Calculations on one impact of a neutral 25 eV H atom on restructured amorphous Si3N4 with fluorine and NH (θi = 0°, b = 1.77 Å from H at +0.7 Å and 1.30 Å from N at 0 Å relative to the top, T_slab = 0 K) with r2SCAN molecular dynamics (remark: the total energy wasn't well conserved; one trajectory, not a mean; a learned potential made the glass) yield a residual kinetic energy of the retained atoms when the run ends at 59 fs of 20.86 eV, a final potential energy gain after 59 fs of 3.27 eV and an energy dissipated by the damping representing the surrounding solid by the end of the 59 fs run of 0.31 eV. With ωB97M-V/SMD//B3LYP-D4, we obtain for the aqueous cleavage of the Ti-N bond of Ti(OOH)(OH)2-NHTi(OH)3 (a cluster model of titanium nitride in peroxide) by acid hydrolysis with H3O⁺ (microsolvated by 3 additional H2O, c(etchant) = 1 mol/L, bond hydrolysis) (remark: this method missed its lab check; includes the metal's uptake of water; the metal may hold too few waters; forms with a further bridge, which can be much lower, were left out) a free energy of the pre-reaction complex with respect to the isolated reactants at 25 °C of -36.6 kJ/mol, a Gibbs energy of activation Δ‡G from separated reactants (titanium–nitrogen bond cleavage, T = 25 °C) of -13.0 kJ/mol and a G(product complex) − G(separated reactants) at 25 °C of -111.0 kJ/mol. With PBEsol, we obtain for the band of the torsion of CH3 bonded to Si (mixed with the skeletal bend at OH bonded to two Al; 3 modes per cell) at the reacting site before the step O-SiMe3* + ZnEt2 → O-ZnEt* + SiMe3Et (earlier: SiMe3(NMe2) binds at O-H and loses NMe2 as HNMe2) on hydroxylated (0001) surface of α-Al2O3 at a bridging OH coverage of 15.3 nm⁻² (A_cell = 1.4 nm²) (remark: not checked against measurements; less sure, as it couples to atoms that were held; rough, from few k-points) a total in-plane IR intensity per cell (both components added) of 23 km/mol. Calculations on the recoil ejection of HfF2 from the surface of fluorinated (001) surface of monoclinic HfO2 with 7.6 bridging F per nm² (one trajectory at a recoil energy of 15.49 eV, collective outward-normal kick to HfF2 including bridging ligands, 4 Hf-O and 2 F-Hf surface bonds, Hf 1.13 Å below the highest atom, 1.06 nm² cell, 0 K, departing species defined as the kicked atoms and any ligands hanging on them, excluding any that split off) with r2SCAN molecular dynamics (remark: may be off, as the trajectory didn't conserve energy well) yield a total on-site magnetic moment of the departing fragment's atoms at 15.17 fs of 0.00 Bohr magnetons, a total on-site magnetic moment of the departing fragment's atoms at 31.34 fs of 0.00 Bohr magnetons, a total on-site magnetic moment of the departing fragment's atoms at 49.08 fs of 0.00 Bohr magnetons, a total on-site magnetic moment of the departing fragment's atoms at 70.08 fs of 0.00 Bohr magnetons, a total on-site magnetic moment of the departing fragment's atoms at 94.08 fs of 0.00 Bohr magnetons and a total on-site magnetic moment of the departing fragment's atoms at 127.39 fs of 0.00 Bohr magnetons.